PBEsol run on La2RhCo3As4 (C222), Pt substituting for Co (5-fold site), 1 in 9 finished: lattice constant a = 5.938 Å, b-axis lattice constant = 5.944 Å, c-axis length = 9.552 Å, average nearest-neighbor distance at the 5-coordinate dopant site = 2.507 Å, change in cell volume per atom = 1.880 %
rVV10 run on Sn3Te4 (R-3m), substitutional As on the Sn site (site 2 of 2), 1 in 12 finished: ΔE_sub = 0.64 eV
HSE06 run on AuAsTe (100) (C2/m), 5.7 Å film finished: calculated band gap Eg = 1.53 eV
HSE06 run on beryllium peroxide (BeO2) (Pa-3) finished: cell volume per atom = 6.5 A^3/atom
HSE06 run on In5GaP5As (Pmm2), neutral P vacancy (site 4 of 5), 24-atom cell, from the pure elements (remark: doubtful: it includes the strain energy of another functional's geometry) finished: formation energy E_f = 3.05 eV
r2SCAN run on CoPt3Ni2 (100) (C2/m), 12.9 Å film finished: electronic DOS in a window of about ±0.2 eV centered on the Fermi energy = 0.904 states/eV per atom, near-EF spin polarization = -57.12 %, maximum spin magnetic moment on a single atom = 2.135 Bohr magnetons
PET-MAD-S 1.6 (machine-learned potential) run on Y3Pd2In3 (P31m), neutral Y on the In site, 24-atom cell, from the pure elements finished: formation energy E_f = 0.97 eV
r2SCAN run on Sn2Ge3SeTe4 (11-20) (R3m), 6.4 Å film finished: ionization energy = 4.96 eV